According to r2SCAN, Mo2AsP in P-6m2 has a lowest optical phonon at the zone centre (negative if imaginary) of 191.8 cm⁻¹, a resistivity from phonons at 300 K (in the basal plane) of 15.59 μΩ cm, a resistivity from phonons at 300 K (along c) of 10.59 μΩ cm, an electron-phonon coupling constant λ of 0.285 and an electrons' mean free path at 300 K of 8.951 nm. At the PBEsol level, tetragonal GaB$_{2}$N$_{2}$P in I$\bar{4}$m2 shows a lowest optical phonon at the zone centre (negative if imaginary) of 221.7 cm⁻¹.